Simulation summary

[transition-state theory on HSE06-D3(BJ)//r²SCAN+rVV10] amorphous SiO2 (4.1 OH/nm²) after the reaction O-H* + Ru(PhEt)(Et-chd) → O-Ru(PhEt)(Et-chd·H)*, reaction Ru(PhEt)(Et-chd·H)* + H2 → RuH(PhEt)* + Et-chd·H2, 1.45 nm² supercell, gas pressure 10 Pa (remark: not checked against measurements; a higher saddle may lie on the way; a lower path may exist; one patch of a glass that a learned potential made; the precursor's own reaction is doubtful; the slab has a lower form): Arrhenius activation energy of the reaction from the adsorbed state (250 °C) = 0.56 eV, log10 of the rate constant of the reaction from the adsorbed state in s⁻¹ (250 °C) = 6.2, log10 of the reverse rate constant in s⁻¹ (250 °C) = 2.5, log10 of the reaction probability per collision (250 °C) = -6.9
[transition-state theory on rev-vdW-DF2//r²SCAN+rVV10] a-Si3N4 surface bearing 4.3 NH2 groups and 4.3 NH groups per nm², reaction C4H7O2* + H2 → nPrCOOH + H* at a full inhibitor layer of butanoic acid (bound by nPrCOOH + NH2* → C4H7O2* + NH3; 4.3 per nm²), 1.16 nm² supercell, gas pressure 10 Pa (remark: r2SCAN+rVV10 missed its lab check on layers' densities and losses; its edge-sharing tetrahedra may be unusually reactive; one patch of a glass that a learned potential made; the slab has a lower form): Arrhenius activation energy of the reaction from the adsorbed state (250 °C) = 1.81 eV, log10 of the rate constant of the reaction from the adsorbed state in s⁻¹ (250 °C) = -7.6, log10 of the reverse rate constant in s⁻¹ (250 °C) = -0.4, Arrhenius activation energy of desorption of the gaseous product (250 °C) = 0.66 eV, log10 of the rate constant of desorption of the gaseous product in s⁻¹ (250 °C) = 11.2, log10 of the reaction probability per collision (250 °C) = -20.1